Calculated properties

formula	space group	case	theory	remark	result
(001)-oriented ZrCuSi surface	Pnma	thickness t = 7.2 Å	MACE-MPA-0 (machine-learned potential)	-	surface energy γ 1.90 J/m2
La6GaSn2	-	(10-10) film, about 7 Å thick (on the ordered crystal's own axes)	DFT-HSE06	-	mean density of states in a window of roughly ±0.2 eV centred on EF 0.964 states/eV per atom
(101)-oriented K₂MnCl₄Br₂ surface	I4/mmm	thickness t = 17.0 Å	DFT-PBEsol	-	magnetic moment 0.33 Bohr magnetons per atom
BiSbSeTe₂	R3̄m	free-standing 2D crystal, 3-layer stack	rVV10	-	cleavage energy Ecl 0.43 J/m2
Ti₃Pt₂NiGe₃	Imm2	-	r²SCAN+rVV10	-	formation energy per atom -0.88 eV per atom
ordered Ga₀.₂Al₀.₈N	I4̄	-	DFT-PBEsol	-	formation energy per atom -1.32 eV per atom
LuAlSi	Cmcm	neutral antisite Lu on the Al sublattice (Lu_{Al}), simulation box of 36 atoms	DFT-r2SCAN	-	mean density of states in a window of roughly ±0.4 eV centred on EF 0.314 states/eV per atom
ZnTa2O6	P42/mnm	Ge substituting for Zn, 1 in 4	DFT-HSE06	-	cell length a 4.764 angstrom; cell length c 9.278 angstrom; average bond length at the dopant site (6 nearest neighbors) 2.216 angstrom; volumetric strain based on volume per atom 1.791 %
TiNb₂Si₂	P4/mbm	-	PET-MAD-S 1.6 (machine-learned potential)	-	volume per atom 15.6 Å^3/atom
CsCuZnSe₂	Cmme	-	DFT-r2SCAN	-	cell length a 6.240 angstrom; unit-cell parameter b 14.18 angstrom; cell length c 6.255 angstrom
ordered Cd₀.₈₇₅Zn₀.₁₂₅S₀.₆₂₅Se₀.₃₇₅	P3m1	neutral vacant Cd site (Va_{Cd}) (site 3 of 7), simulation box of 48 atoms	DFT-r2SCAN	doubtful: the moment doesn't fit the electron count, so bands are partly filled on this k-mesh	total magnetic moment per cell 0.920 μB; largest local magnetic moment (spin contribution) 0.165 μB
YZrN₂	P4/mmm	substitutional In on the Y site (In_{Y}), sublattice concentration 1/8	DFT-PBEsol	-	ΔE_sub 4.59 eV
Bi2O2Se	I4/mmm	Ag substituting for Bi, 1 in 10	DFT-PBEsol	-	ΔE_sub 2.77 eV
(112̄0)-oriented lithium sulphide surface	P6₃/mmc	thickness t = 9.7 Å	LAK	-	valence band maximum below the vacuum level 5.38 eV
(112̄0)-oriented BaAgP surface	P6₃/mmc	thickness t = 6.6 Å	DFT-HSE06	-	surface energy γ 0.82 J/m2
TaTiMn₄Al₂	P4/mmm	-	DFT-PBEsol	-	mean density of states in a window of roughly ±0.4 eV centred on EF 0.740 states/eV per atom; spin polarisation in the vicinity of the Fermi level -76.60 %; largest local magnetic moment (spin contribution) 1.436 μB; magneto-crystalline anisotropy energy per atom (positive values indicate an easy axis) -0.072 meV per atom; MCA energy density (+ easy axis, − easy plane) -0.903 MJ/m³; mL (most magnetic element) 0.018 μB
germanium carbide	P3m1	substitutional N on the C site (N_{C}) (site 4 of 5), sublattice concentration 1/15	DFT-r2SCAN	-	cell length a 3.230 angstrom; cell length c 13.20 angstrom; average bond length at the dopant site (4 nearest neighbors) 2.013 angstrom; volumetric strain based on volume per atom -0.080 %
(100)-oriented TlCuBiCl₆ surface	C2	thickness t = 10.4 Å	PBEsol+DMFT	doubtful: the run may have ended in a false, metastable or unconverged electronic or spin state	largest long-lived d-shell local moment in the paramagnetic state 0.974 μB; maximum instantaneous local moment of a d shell 0.990 μB
(010)-oriented YIrSi surface	Pnma	thickness t = 6.3 Å	DFT-r2SCAN	-	mean density of states in a window of roughly ±0.2 eV centred on EF 0.534 states/eV per atom
LaO₃	Cmcm	-	DFT-PBEsol	-	lowest q = 0 optical phonon frequency ν_opt (minus sign if imaginary) 76.90 cm⁻¹
hexagonal magnesium diboride	-	substitutional Sc on the Mg site (Sc_{Mg}), sublattice concentration 1/24	r²SCAN+SOC	-	mean density of states in a window of roughly ±0.4 eV centred on EF 0.208 states/eV per atom
Sn₃Pb₃O₈	Pm	-	SevenNet-0 (machine-learned potential)	doubtful: it relaxed to a cell whose proportions differ from the given one's by over 8%	bulk modulus K 45 GPa
SrCuF₄	I4/mcm	substitutional S on the F site (S_{F}), sublattice concentration 1/16	r²SCAN+D3(BJ)	-	total magnetic moment per cell 3 μB; largest local magnetic moment (spin contribution) 0.937 μB
zirconium trialuminide	C2/m	neutral interstitial H (Hᵢ), 32-site supercell, μ_Al at the Al-rich limit	DFT (LDA)	doubtful: it includes the strain energy of another functional's geometry	formation enthalpy 0.02 eV